Within vdW-DF-cx, PtTe2 (platinum ditelluride) (P-3m1) is found to have a magnetic moment per atom of 0.00 μB per atom.